[r²SCAN+D3(BJ)] ordered LiCaAs0.5P0.5 (#115): static k value = 9.6